Computed values

With DFT-LDA, we obtain for Ba on the Ta site (site 2 of 2) in 6R-TaSe₂ in R3m (1 in 8) (remark: doubtful: it includes the strain energy of another functional's geometry) a substitution energy of 2.42 eV.
Calculations on Ga on the Si site in La₅Si₂Sb in Fmmm (1 in 8) with SOGGA (remark: doubtful: it includes the strain energy of another functional's geometry) yield a substitution energy of 0.50 eV.
With PET-OMAD-S+D3(BJ) (machine-learned potential), we obtain for P on the Si site (site 4 of 5) in Si₄C in C2 (1 in 32) a substitution energy of 0.80 eV.
With SevenNet-l3i5 (machine-learned potential), we obtain for Ag on the Rh site in HfRh₄Zn₂Al intermetallic in P4/mmm (1 in 16) a substitution energy of 1.43 eV.
With DFT (PBEsol), we obtain for Hf on the vanadium site in D022 VPt₃ in I4/mmm (1 in 9) a substitution energy of -1.89 eV.
With HSE06 hybrid DFT, we obtain for Ga on the Al site in BaZn₂AlSn intermetallic in I4mm (1 in 5) a substitution energy of -0.28 eV.
Calculations on Sb on the Nb site (site 2 of 2) in niobium tin sulfide Nb₃SnS₆ in P6₃22 (1 in 12) with SG4 (remark: doubtful: it includes the strain energy of another functional's geometry) yield a substitution energy of 4.89 eV.
Calculations on P on the S site (site 1 of 4) in In₃GaSe₂S₂ in Pm (1 in 8) with rVV10 yield a substitution energy of 1.64 eV.
With AM05, we obtain for Fe on the Ru site (site 3 of 3) in Ru₅NiAl₆ intermetallic in P4/mmm (1 in 20) (remark: doubtful: it includes the strain energy of another functional's geometry) a substitution energy of 0.78 eV.
Calculations on Lu on the Ca site in calcium titanium antimonide CaTiSb₂ in R3m (1 in 7) with DFT (PBEsol) yield a substitution energy of 0.19 eV.
Calculations on Ga substituting for Pt in Pt2Cu3 in P42/m (1 in 12) with DFT-LDA (remark: doubtful: it includes the strain energy of another functional's geometry) yield a substitution energy of -0.98 eV.
With r2SCAN meta-GGA, we obtain for Re on the W site in WCrMn₄ intermetallic in F4̄3m (1 in 4) a substitution energy of -0.34 eV.